Computed values

compound  case  method  remark  result
a-Ga2O3  O atom (bonded to 3 Ga at 1.85 to 2.13 Å), defect-free quenched configuration #3  HSE06 on r²SCAN geometries  such values missed their lab check; a learned potential made the glass; the sign means little, as η is near 1  ¹⁷O quadrupolar coupling constant C_Q 3.45 MHz
a-Ga-Zn-O (cation ratio Ga:Zn = 1:2)  O atom (bonded to 1 Ga and 3 Zn; 3.16 Å from the defect) at interstitial H (charge +1; as a hydroxyl; nearest metals Zn at 2.5 Å, Zn at 2.5 Å, Zn at 2.5 Å, Zn at 2.9 Å and Ga at 2.9 Å)  LAK on r²SCAN geometries  such values missed their lab check; a learned potential made the glass  ¹⁷O quadrupolar coupling constant C_Q 2.10 MHz
a-InGaZnO4  O atom (bonded to 3 In; 1.56 Å from the defect) at an O vacancy holding two H (charge +2; as one H on metal and a hydroxyl; the missing O was bonded to 1 In, 1 Ga and 1 Zn; nearest metals Zn at 1.9 Å, Ga at 2.0 Å, In at 2.5 Å, Ga at 2.7 Å and Ga at 3.1 Å)  HSE06 on r²SCAN geometries  such values missed their lab check; a learned potential made the glass; the sign means little, as η is near 1  ¹⁷O quadrupolar coupling constant C_Q 1.70 MHz
amorphous In-Zn oxide (In:Zn = 1:1)  O atom (bonded to 3 In and 1 Zn; 2.63 Å from the defect) at an O vacancy holding two H (charge +2; as one H on metal and a hydroxyl; the missing O was bonded to 4 In; nearest metals In at 1.9 Å, In at 2.2 Å, In at 2.3 Å, In at 2.3 Å and Zn at 3.5 Å)  LAK on r²SCAN geometries  such values missed their lab check; a learned potential made the glass; the sign means little, as η is near 1  ¹⁷O quadrupolar coupling constant C_Q -1.15 MHz
amorphous In-Ga-Zn oxide (In:Ga:Zn = 4:1:1)  O atom (bonded to 2 In, 1 Ga and 1 Zn; 2.71 Å from the defect) at an O vacancy holding two H (charge +2; as one H on metal and a hydroxyl; the missing O was bonded to 3 In and 1 Zn; nearest metals Zn at 1.9 Å, In at 2.1 Å, In at 2.2 Å, In at 2.4 Å and In at 3.6 Å)  HSE06 on r²SCAN geometries  such values missed their lab check; a learned potential made the glass  ¹⁷O quadrupolar coupling constant C_Q -2.19 MHz
a-Ga-Zn-O (cation ratio Ga:Zn = 5:1)  O atom (bonded to 3 Ga; 2.34 Å from the defect) at interstitial H (charge -1; as a hydroxyl; nearest metals Ga at 2.3 Å, Ga at 2.4 Å, Ga at 2.4 Å, Ga at 2.9 Å and Ga at 3.0 Å)  HSE06 on r²SCAN geometries  such values missed their lab check; a learned potential made the glass; metals trap two of the electrons, and in HSE06 such forms are almost never as stable as charge +1  ¹⁷O quadrupolar coupling constant C_Q 5.78 MHz
a-In-Zn-O (cation ratio In:Zn = 1:2)  O atom (bonded to 3 In and 1 Zn; 2.93 Å from the defect) at an O vacancy (charge 0; the missing O was bonded to 2 In and 3 Zn; nearest metals Zn at 2.0 Å, In at 2.0 Å, Zn at 2.1 Å, In at 2.2 Å and Zn at 2.5 Å)  LAK on r²SCAN geometries  such values missed their lab check; a learned potential made the glass; it may ionize in a larger cell  ¹⁷O quadrupolar coupling constant C_Q -2.14 MHz
amorphous phase of In-Ga-Zn-O with 1:4:1 cation stoichiometry  O atom (bonded to 1 In, 2 Ga and 1 Zn; 3.05 Å from the defect) at interstitial H (charge -1; as H on metal; nearest metals In at 1.9 Å, In at 2.0 Å, Zn at 2.8 Å, In at 2.9 Å and Ga at 3.2 Å)  DFT (r2SCAN)  such values missed their lab check; a learned potential made the glass; usually not the lowest form at this charge  ¹⁷O quadrupolar coupling constant C_Q 2.39 MHz; asymmetry parameter η of the electric field gradient tensor 0.32
amorphous phase of In-Ga-Zn-O with 3:1:2 cation stoichiometry  O atom (bonded to 3 In; 3.34 Å from the defect) at an O vacancy holding two H (charge +2; as one H on metal and a hydroxyl; the missing O was bonded to 2 In, 1 Ga and 1 Zn; nearest metals In at 2.0 Å, In at 2.2 Å, Ga at 2.2 Å, Zn at 2.9 Å and Ga at 3.4 Å)  LAK on r²SCAN geometries  such values missed their lab check; a learned potential made the glass  ¹⁷O quadrupolar coupling constant C_Q 5.10 MHz
a-In-Zn-O (cation ratio In:Zn = 5:1)  O atom (bonded to 2 In and 2 Zn; 3.30 Å from the defect) at an O vacancy holding one H (charge +1; as H on metal; the missing O was bonded to 4 In and 1 Zn; nearest metals Zn at 1.9 Å, In at 2.4 Å, In at 2.6 Å, In at 2.8 Å and In at 2.8 Å)  LAK on r²SCAN geometries  such values missed their lab check; a learned potential made the glass  ¹⁷O quadrupolar coupling constant C_Q -1.92 MHz
amorphous phase of In-Ga-Zn-O with 4:2:3 cation stoichiometry  O atom (bonded to 2 In and 2 Zn at 2.06 to 2.20 Å), defect-free quenched configuration #3  LAK on r²SCAN geometries  such values missed their lab check; a learned potential made the glass  ¹⁷O quadrupolar coupling constant C_Q 2.20 MHz
a-In-Zn-O (cation ratio In:Zn = 2:1)  O atom (bonded to 4 In; 2.82 Å from the defect) at an O vacancy holding one H (charge -1; as H on metal; the missing O was bonded to 3 In; nearest metals In at 1.5 Å, In at 2.1 Å, In at 2.4 Å, Zn at 2.4 Å and In at 3.6 Å)  DFT (r2SCAN)  such values missed their lab check; a learned potential made the glass; it may ionize in a larger cell; metals trap two of the electrons, and in HSE06 such forms are almost never as stable as charge +1; includes a lasting rearrangement of the glass  ¹⁷O quadrupolar coupling constant C_Q 1.88 MHz; asymmetry parameter η of the electric field gradient tensor 0.30
amorphous phase of In-Ga-Zn-O with 1:3:2 cation stoichiometry  O atom (neighbours Ga at 1.82 Å (which has 4 O), Zn at 1.94 Å (4 O), Ga at 1.97 Å (4 O); 2.6 Å from the defect) at interstitial H (charge -1; as H on metal; nearest metals Ga at 1.6 Å, Zn at 1.8 Å, Ga at 3.0 Å, Ga at 3.3 Å and Zn at 3.4 Å)  DFT (r2SCAN)  such values missed their lab check; a learned potential made the glass; usually not the lowest form at this charge  ¹⁷O quadrupolar coupling constant C_Q 6.44 MHz; asymmetry parameter η of the electric field gradient tensor 0.37
amorphous In-Zn oxide (In:Zn = 1:3)  O atom (bonded to 1 In and 3 Zn; 3.35 Å from the defect) at an O vacancy (charge 0; the missing O was bonded to 1 In and 3 Zn; nearest metals Zn at 1.6 Å, Zn at 1.8 Å, In at 1.9 Å, Zn at 3.1 Å and Zn at 3.2 Å)  DFT (r2SCAN)  such values missed their lab check; a learned potential made the glass; it may ionize in a larger cell  ¹⁷O quadrupolar coupling constant C_Q 1.47 MHz; asymmetry parameter η of the electric field gradient tensor 0.80
amorphous phase of In-Ga-Zn-O with 1:2:1 cation stoichiometry  O atom (bonded to 1 In and 2 Ga; 3.40 Å from the defect) at an O vacancy (charge 0; the missing O was bonded to 3 Ga; nearest metals Ga at 1.5 Å, Ga at 1.7 Å, Ga at 2.6 Å, Ga at 3.4 Å and Zn at 3.4 Å)  DFT (r2SCAN)  such values missed their lab check; a learned potential made the glass  ¹⁷O quadrupolar coupling constant C_Q 5.09 MHz; asymmetry parameter η of the electric field gradient tensor 0.08
amorphous In-Ga oxide (In:Ga = 1:1)  O atom (bonded to 1 In and 2 Ga; 3.92 Å from the defect) at interstitial H (charge -1; as a hydroxyl; nearest metals Ga at 2.3 Å, In at 2.5 Å, In at 2.8 Å, In at 3.1 Å and In at 3.4 Å)  DFT (r2SCAN)  such values missed their lab check; a learned potential made the glass; metals trap two of the electrons, and in HSE06 such forms are almost never as stable as charge +1; includes a lasting rearrangement of the glass  ¹⁷O quadrupolar coupling constant C_Q 6.42 MHz; asymmetry parameter η of the electric field gradient tensor 0.25